First-principles data

C1 V1 (Fm3̄m), O bound to the V vacancy, O coordination: 5 V, host C off-site by PBEsol on rescaled r²SCAN geometries (remark: not checked against measurements; run without spin, though r2SCAN would give the crystal moments; the lone vacancy reconstructs, with host C displaced off the lattice sites) => ZPE-uncorrected E_bind(O_i–vacancy) with attraction taken as positive 3.54 eV, E_b(O–vacancy) for interstitial O (positive = bound, incl. r²SCAN ZPE) 3.53 eV